Computed values

LAK on r2SCAN geometries run on amorphous In-Ga-Zn oxide (In:Ga:Zn = 3:1:2), O atom (bonded to 1 In, 1 Ga and 1 Zn; to 3 In without the defect; 3.93 Å from the defect) at interstitial H (charge -1; as a hydroxyl; nearest metals Zn at 2.2 Å, In at 2.5 Å, In at 2.7 Å, Ga at 3.3 Å and Ga at 3.3 Å) (remark: such values missed their lab check; a learned potential made the glass; the structure isn't a minimum in HSE06; it may ionize in a larger cell; metals trap two of the electrons, and in HSE06 such forms are almost never as stable as charge +1; includes a lasting rearrangement of the glass) finished: ¹⁷O C_Q = 4.83 MHz
RPBE//r2SCAN+rVV10 run on initially bare m-ZrO2(-111) at an oxygen replacement density of 6.8 nm⁻², with 2 Cl taking the place of each O, reaction O(surface) + 2 HCl(g) → 2 Cl(surface) + H2O(g), periodic surface cell, 1.33 nm² in area (remark: not checked against measurements; a rebuilt layer, which a real surface needn't reach) finished: average reaction energy from zero to this coverage = -0.31 eV, average ΔE of reaction over the coverage range from 5.3 per nm² to the present coverage = 0.28 eV
RPBE//rev-vdW-DF2 run on CCHCHCHCH(C)O* → CCHCCHCH(C)O* + H* on Ru(10-15) (remark: not checked against measurements) finished: reaction energy with each species adsorbed separately = 0.57 eV
scalar-relativistic r2SCAN run on single gas-phase pair of neutral Ba and Pb atoms, lowest unrestricted SCF solution located finished: expectation value of the total spin-squared operator S² at r = 0.9 Å = 6.01, expectation value of the total spin-squared operator S² at r = 1 Å = 0.00, expectation value of the total spin-squared operator S² at r = 1.1 Å = 0.00, expectation value of the total spin-squared operator S² at r = 1.2 Å = 0.00, expectation value of the total spin-squared operator S² at r = 1.3 Å = 0.00, expectation value of the total spin-squared operator S² at r = 1.4 Å = 0.00